Computed values

Calculations on cubic Li₆MnBr₈ (Fm3̄m, No. 225) with HSE06 yield a theoretical band gap of 5.00 eV.
With r2SCAN, we obtain for Hf2InC (R3m) a theoretical band gap of 0.00 eV. Experimentally, Hf2InC (211 MAX phase, P63/mmc) has a band gap of 0 eV (a metal, no gap).
Calculations on rhombohedral Li₂PbIrO₆ (R3, No. 146) with HSE06 yield a theoretical band gap of 1.22 eV.
Calculations on cubic ordered Sn₀.₅Si₀.₅F₃ (Fm3̄m, No. 225) with HSE06 yield a theoretical band gap of 6.12 eV.